Within DFT (PBEsol), the band of the bend of NH bonded to two Si (5 modes per cell) at the reacting site before the step N-H* + HfCl4 → N-HfCl3* + HCl on NH2/NH-terminated β-Si3N4(10-10) (4.5 NH2 nm⁻², 4.5 NH nm⁻²) (1.3 nm² surface cell) (remark: not checked against measurements; rough, from few k-points) is found to have an I_IR per cell (in-plane, x + y) of 1100 km/mol.

The band of the Si-O stretch of OH bonded to In and Si (mixed with the motion of the slab's own bonds; one mode per cell) at the reacting site before the step In-O-H* + HfCl4 → In-O-HfCl3* + HCl (earlier: InMe3 binds at O-H and loses Me as CH4, then H2O replaces the grafted group's Me with OH, releasing CH4 (twice)) on α-cristobalite SiO2(101) slab bearing 4.9 single silanols (≡Si-OH) per square nanometer of surface (1.6 nm² surface cell) was studied in DFT (PBEsol) (remark: not checked against measurements; rough, from few k-points), where its I_IR per cell (in-plane, x + y) equals 370 km/mol.

Within r2SCAN+rVV10, the band of the antisymmetric deformation of CH3 bonded to Si (2 modes per cell) at the reacting site before the step SiH2CH3* → SiH* + CH4(g) (at two bonded surface atoms (Si-SiH2CH3 and Si-H)) on otherwise H-terminated Si(110) (1.3 nm² surface cell) (remark: not checked against measurements) is found to have a per-cell infrared absorption intensity for light polarized normal to the surface of 0.8 km/mol.

The band of the O-H stretch of hydrogen-bonded OH bonded to two Al and Ti (the lower in wavenumber of 2 such; one mode per cell) at the reacting site after the step O-SiMe3* + TiCl4 → O-TiCl3* + SiMe3Cl (earlier: SiMe3(NMe2) binds at O-H and loses NMe2 as HNMe2) on (0001)-oriented α-Al2O3 with a hydroxylated surface (15.3 bridging OH sites/nm²) (1.4 nm² surface cell) was studied in DFT (PBEsol) (remark: not checked against measurements; the product may have lower forms), where its per-cell infrared absorption intensity for light polarized normal to the surface equals 2.1 km/mol.

Within DFT (PBEsol), the band of the scissor of SH2 bonded to Zn (3 modes per cell) at the reacting site before the step S-H* + HfCl4 → S-HfCl3* + HCl on zinc-blende ZnS(110), with one H2S for each top Zn, a third of them split into SH and H (1.2 nm² cell) (remark: not checked against measurements; rough, from few k-points) is found to have an I_IR per cell (in-plane, x + y) of 310 km/mol.

Within rev-vdW-DF2, the band of the in-plane vibration of H bonded to three Ru (the lower in wavenumber of 2 such; 3 modes per cell) at the reacting site before the step SiH2* → SiH* + H* (earlier: SiH4 dissociates at its bond to H, then the fragment gives H to the face) on clean Ru(0001) (1.0 nm² surface cell) (remark: not checked against measurements; one H had left the Si atom beforehand, which the equation doesn't show) is found to have a per-cell infrared absorption intensity for light polarized normal to the surface of 0.0 km/mol.

The band of the Si-H stretch of SiH3 bonded to O (the highest in wavenumber of 3 such; one mode per cell) at the reacting site before the step O-H* + O-SiH3* → (O)2SiH2* + H2 (earlier: SiH3(NiPr2) binds at O-H and loses NiPr2 as HNiPr2) on a-InGaZnO4 (6.9 OH/nm²) (1.2 nm² surface cell) was studied in DFT (PBEsol) (remark: not checked against measurements; one small patch, and a learned potential made the glass), where its per-cell infrared absorption intensity for light polarized normal to the surface equals 43 km/mol.

The band of the antisymmetric C-H stretch of CH3 bonded to C (the 3rd highest in wavenumber of 3 such; one mode per cell) at the reacting site after the step ZnEt2 → ZnEt* + Et* on clean Mo(110) (1.1 nm² surface cell) was studied in rev-vdW-DF2 (remark: not checked against measurements; the product may have lower forms), where its per-cell infrared absorption intensity for light polarized normal to the surface equals 28 km/mol.